Calculated properties

NiAs-type PtSn in No. 194 was studied in PBEsol, where its wavenumber of the lowest-lying optical phonon at the Brillouin zone centre (negative if imaginary) equals 76.67 cm^-1.
Within r2SCAN, Ga4AlPSb4 in No. 160 is found to have a wavenumber of the lowest-lying optical phonon at the Brillouin zone centre (negative if imaginary) of 36.88 cm^-1.
Within PBEsol, weberite-type La3TaO7 in No. 63 is found to have a wavenumber of the lowest-lying optical phonon at the Brillouin zone centre (negative if imaginary) of -31.03 cm^-1, an ε∞ (isotropic average) of 4.918 and a n_avg (long-wavelength limit, mean over directions) of 2.218.
Sr2IrPtN2 in Pmmm was studied in PBEsol, where its wavenumber of the lowest-lying optical phonon at the Brillouin zone centre (negative if imaginary) equals 62.59 cm^-1, its electron-phonon coupling strength λ equals 0.105 and its electron mean free path at 300 K equals 36.12 nm.
Within PET-OMAD-S (machine-learned potential), zirconium titanium copper silicide (ZrTiCu2Si4) in No. 99 is found to have a wavenumber of the lowest-lying optical phonon at the Brillouin zone centre (negative if imaginary) of 137.9 cm^-1.
tantalum niobium carbide (Ta3NbC2) in No. 6 was studied in PET-OMAD-S (machine-learned potential), where its wavenumber of the lowest-lying optical phonon at the Brillouin zone centre (negative if imaginary) equals 123.2 cm^-1.
Ga2AsSb in Cm was studied in PBEsol, where its wavenumber of the lowest-lying optical phonon at the Brillouin zone centre (negative if imaginary) equals 45.25 cm^-1.
zinc hafnium nitride (ZnHfN2) in No. 122 was studied in PET-MAD-S 1.6 (machine-learned potential), where its wavenumber of the lowest-lying optical phonon at the Brillouin zone centre (negative if imaginary) equals 136.8 cm^-1.
HfCoGe2 in P4/nmm (+4.5% biaxial strain in the (110) plane, other dimensions held) was studied in r2SCAN, where its wavenumber of the lowest-lying optical phonon at the Brillouin zone centre (negative if imaginary) equals 75.96 cm^-1.
Within PET-OMAD-S (machine-learned potential), the W-Zn-Cd-Al compound W3Zn2CdAl6 in No. 69 is found to have a wavenumber of the lowest-lying optical phonon at the Brillouin zone centre (negative if imaginary) of 58.03 cm^-1.
Within PBEsol, tetragonal SiS2 in I-42d (-0.8% biaxial strain in the (001) plane) is found to have a wavenumber of the lowest-lying optical phonon at the Brillouin zone centre (negative if imaginary) of 117.0 cm^-1, a mean κ_lat (T = 300 K) of 10.77 W/m·K, a κ_lat ⊥ c at 300 K of 9.634 W/m·K, a κL along the c axis at 300 K of 13.04 W/m·K and a mean phonon thermal conductivity κph at 300 K, excluding phonon-isotope scattering of 10.94 W/m·K.
Within r2SCAN, Cd2Zn4S3Se3 in No. 156 (+1% (10-10) biaxial strain, out-of-plane dimension fixed) is found to have a wavenumber of the lowest-lying optical phonon at the Brillouin zone centre (negative if imaginary) of 28.31 cm^-1.
Within SevenNet-l3i5 (machine-learned potential), SnCd3SSe3 in R3m (at 1.5 GPa) is found to have a wavenumber of the lowest-lying optical phonon at the Brillouin zone centre (negative if imaginary) of 43.18 cm^-1.
the Ag-Y-Zn compound AgYZn4 in No. 191 was studied in MACE-MPA-0 (machine-learned potential), where its wavenumber of the lowest-lying optical phonon at the Brillouin zone centre (negative if imaginary) equals 60.11 cm^-1.
barium silver chloride (BaAgCl6) in No. 166 was studied in r2SCAN, where its wavenumber of the lowest-lying optical phonon at the Brillouin zone centre (negative if imaginary) equals -65.77 cm^-1.
WPd3In2 in P4/mmm was studied in HSE06, where its wavenumber of the lowest-lying optical phonon at the Brillouin zone centre (negative if imaginary) equals 64.65 cm^-1.